First-principles data

- Ba4BiAsO8 (Cmmm), -1.5% uniaxial strain along [100]: r²SCAN+D3(BJ)+SOC ΔE vs. the undeformed cell 1.602 meV/atom, uniaxial tensile stress (negative in compression) -2.082 GPa
- zinc-blende gallium arsenide, +3.6% uniaxial strain along [111], other dimensions held: PBEsol ΔE vs. the undeformed cell 11.59 meV/atom, uniaxial tensile stress (negative in compression) 4.719 GPa